Computed values

With PBEsol, we obtain for the (110) surface plane of Mo1 Si1 V2 (Ama2) (9.6 Å thick) a surface energy of 3.01 J/m².

Calculations on the (110) surface of HfTiNbSi6 (Imm2) (9.1 Å film) with LDA (remark: doubtful: it includes the strain energy of another functional's geometry) yield a surface energy of 1.76 J/m².

Calculations on the (100) surface plane of Ga2 In2 Mg1 (P4/mbm) (10.8 Å thick) with PBEsol yield a surface energy of 0.65 J/m².

With MACE-MPA-0 (machine-learned potential), we obtain for the (001) surface of tetragonal YC2 (I4/mmm) (15.4 Å film) a surface energy of 1.48 J/m².

With r²SCAN, we obtain for the (11-20) surface plane of Ca1 Ge2 La1 Ni4 (P-6m2) (10.2 Å thick) a surface energy of 1.38 J/m².

Calculations on the (010) surface plane of Mo1 Ta1 W2 (Imm2) (6.7 Å thick) with vdW-DF3-opt1 (remark: doubtful: it includes the strain energy of another functional's geometry) yield a surface energy of 3.43 J/m².

Calculations on the (11-20) surface of Ba2RhNi (R3m) (8.5 Å film) with BEEF-vdW (remark: doubtful: it includes the strain energy of another functional's geometry) yield a surface energy of 0.62 J/m².

With optB86b-vdW, we obtain for the (110) surface plane of Ge1 Rh2 Si1 Sr1 (P4/nmm) (6.3 Å thick) (remark: doubtful: it includes the strain energy of another functional's geometry) a surface energy of 1.31 J/m².

With PBEsol, we obtain for the (110) surface plane of Al1 In3 Pd4 (P4/mmm) (6.6 Å thick) a surface energy of 1.07 J/m².

Calculations on the (101) surface plane of C2 N1 Zr6 (P4_2/mnm) (9.5 Å thick) with r²SCAN yield a surface energy of 2.41 J/m².

Calculations on the (001) surface plane of Cu1 Ge4 Zr2 (Cmcm) (9.4 Å thick) with PBEsol yield a surface energy of 1.71 J/m².

With MACE-MPA-0 (machine-learned potential), we obtain for the (10-10) surface plane of C1 Hf1 Nb1 Sn1 (P6_3mc) (8.4 Å thick) a surface energy of 2.10 J/m².

Calculations on the (100) surface plane of As2 Cs1 Na1 Pt1 (Cmcm) (10.2 Å thick) with PET-OMat-S+D3(BJ) (machine-learned potential) yield a surface energy of 0.55 J/m².

With vdW-DF2, we obtain for the (110) surface plane of As1 Ba2 (Fm-3m) (16.4 Å thick) (remark: doubtful: it includes the strain energy of another functional's geometry) a surface energy of 0.38 J/m².

With rev-vdW-DF2, we obtain for the (11-20) surface plane of Ba1 Cu2 In1 (R-3m) (6.7 Å thick) (remark: doubtful: it includes the strain energy of another functional's geometry) a surface energy of 0.84 J/m².

Calculations on the (001) surface plane of Ag1 Hf1 Sc1 (Pnma) (18.1 Å thick) with r²SCAN yield a surface energy of 2.19 J/m².